Within GGA-PBE, ScIn3Ga2N6 (Cm, #8) is found to have an electron effective mass of 0.12 m₀. AlB2P3(11-20) (P3m1, #156) (d_slab = 3.4 Å) was studied in r²SCAN, where its calculated band gap equals 1.79 eV. When CdSnAs2 (I-42d) is measured, the electron affinity is 4.9 eV. Within DFT-LDA, cadmium tin arsenide(11-20) (R-3m, #166) (d_slab = 4.0 Å) is found to have an electron affinity of 4.22 eV. YIn2N3(10-10) (P-3m1, #164) (d_slab = 5.9 Å) was studied in GGA-PBE, where its γ_surf equals 2.06 J/m². Within GGA-PBEsol, neutral antisite hafnium on the titanium sublattice in Hf3Ti2Ga3 (P63/mcm, #193) (32-atom supercell, elemental reference states) is found to have an energy of formation of 0.20 eV. WMoC (P3m1) was studied in PET-MAD-S 1.6 (machine-learned potential), where its mean atomic volume equals 12.5 Å³ per atom. Within LAK, cadmium substituting for thallium in LiPd2Tl (I4/mmm, #139) (site fraction 1/8) is found to have a DOS within ~0.4 eV of EF of 0.259 states/eV per atom. InAlO3 (Cm) was studied in MACE-MPA-0 (machine-learned potential), where its bulk modulus K equals 158 GPa. Within SCAN, a (101)-oriented film of platinum monosulfide (thickness ≈ 9 Å, Te substituted for the outermost S) is found to have a work function φ of 4.76 eV. Fe3PtPdNi (Amm2) was studied in EAM (force field), where its lowest q = 0 optical phonon frequency ν_opt (minus sign if imaginary) equals 109.4 cm-1. Within GGA-PBEsol, a neutral Hf vacancy in HfZrO4 (I41/a) (24-atom cell) is found to have a M_tot per cell of 4 Bohr magnetons. Within r²SCAN, Ba2SrCaZr4O12 (I4/mmm) is found to have a mean atomic volume of 14.5 Å³ per atom.